Simulation summary

formula & space group & system & method & remark & isotropic hyperfine interaction with the ²⁹Si nucleus [MHz] & axial component b of the ²⁹Si hyperfine tensor (A∥ = a + 2b) [MHz] \\
\hline
diamond cubic silicon & - & Pd substitutional, charge -1, spin 1/2, about C1 symmetry, nucleus: Si with 4 Si at 2.35 to 2.36 Å, 5.97 Å from the atom with the most spin & r²SCAN on HSE06 geometries & not the lowest state that a search found; the ground state is unsure; the isotropic part lacks core polarization & -38.1 & -4.29 \\
beta-silicon nitride & - & Fe interstitial defect, charge +2, spin 2, about Ci symmetry, nucleus: Si with 4 N at 1.70 to 1.77 Å, 2.84 Å from the atom with the most spin, mean of 2 alike & r²SCAN on HSE06 geometries & the isotropic part lacks core polarization & 0.01 & -0.63 \\
α-quartz silica & P3$_{2}$21, no. 154 & complex formed by Sn incorporated on the Si sublattice and an O self-interstitial, charge +1, spin 1/2, about C1 symmetry, nucleus: Si with 4 O at 1.61 to 1.62 Å, 3.67 Å from the atom with the most spin & r²SCAN on HSE06 geometries & the isotropic part lacks core polarization & 0.47 & -0.26 \\
4H-silicon carbide & - & In incorporated on the Si sublattice, 4H polytype, charge 0, spin 1/2, on the hexagonal site of Si, about C1 symmetry, nucleus: Si with 4 C at 1.86 to 1.90 Å, 1.86 Å from the atom with the most spin & hybrid DFT (HSE06) & the isotropic part lacks core polarization & 28.0 & -2.57 \\